Computed values

Crystal	Space group	Method	Remark	Highest zone-center phonon frequency [cm-1]
HfGeO4	Cmmm	PBEsol	without LO-TO splitting	799
CoNiAl2	Fm-3m	EAM (force field)	without LO-TO splitting	283
InGaSSe	P-6m2	PBE+D3(BJ)	without LO-TO splitting	327
Mg2SeTe	Pmn21	PBEsol	without LO-TO splitting	293